Zr₇Te₅ (C2/m, no. 12) was studied in r²SCAN+rVV10, where its crystal density equals 6.55 g/cm^3, its E_coh per atom equals 5.41 eV/atom and its density of states at the Fermi energy equals 0.517 per eV per atom. Within PBE, Sr2Ir (P-3m1) is found to have a crystal density of 5.25 g/cm^3, an energy relative to competing phases of 217 meV/atom, an E_coh per atom of 3.49 eV/atom and a density of states at the Fermi energy of 0.69 per eV per atom. Within r²SCAN+rVV10, LaPt3B (P4mm) is found to have a crystal density of 14.72 g/cm^3, an energy relative to competing phases of -50 meV/atom, an E_coh per atom of 6.75 eV/atom and a density of states at the Fermi energy of 0.11 per eV per atom. Within r²SCAN, SnMo₅ (P4/nmm, no. 129) is found to have a crystal density of 9.59 g/cm^3, an energy relative to competing phases of 98 meV/atom, an E_coh per atom of 5.14 eV/atom and a density of states at the Fermi energy of 0.63 per eV per atom.